DFT results

With HISS+SOC, we obtain for In₈Ga₄Sb₉P₃ [Fmm2, orthorhombic] a mean electron mass of 0.04 m_e. Calculations on SnSiS2Te2 [P21] with rev-vdW-DF2 yield a mean electron mass of 1.41 m_e. Calculations on MgHgZnTe₃ [Cm, monoclinic] with PBEsol+D3 yield a mean electron mass of 0.07 m_e. Calculations on Li2AlGaTe2Se2 [P1] with PBEsol yield a mean electron mass of 0.28 m_e.